Computed values

Crystal & Space group & Method & Result \\
\hline
La$_2$NiRu & P2$_1$/m & r2SCAN & shortest Ni–Ru distance 2.61 angstrom; shortest La–Ru distance 2.86 angstrom \\
ZrRu4Si2 & Pnma & r2SCAN & shortest Ru–Si distance 2.35 angstrom; shortest Zr–Ru distance 2.76 angstrom \\
AsHRb$_2$Zn & P2$_1$/m & r2SCAN+rVV10 & shortest Zn–H distance 1.69 angstrom; shortest Zn–As distance 2.41 angstrom; shortest Rb–H distance 2.89 angstrom \\
Ba$_2$Sn$_3$Zn & Pmm2 & r2SCAN & shortest Zn–Sn distance 2.62 angstrom; shortest Sn–Sn bond length 2.87 angstrom; shortest Ba–Sn distance 3.67 angstrom \\
BaCoN$_3$ & Cmcm & r2SCAN & shortest N–N bond length 1.20 angstrom; shortest Co–N distance 1.81 angstrom; shortest Ba–N distance 2.91 angstrom \\
Sr2Au & Cmc21 & r2SCAN & shortest Sr–Au distance 3.19 angstrom \\
RhSc$_4$Zn$_3$ & P4/mmm & r2SCAN & shortest Sc–Rh distance 2.80 angstrom; shortest Sc–Zn distance 2.86 angstrom \\
CoFeMnV & F$\bar{4}$3m & r2SCAN & shortest Fe–Co distance 2.52 angstrom; shortest Mn–Co distance 2.52 angstrom; shortest V–Mn distance 2.52 angstrom \\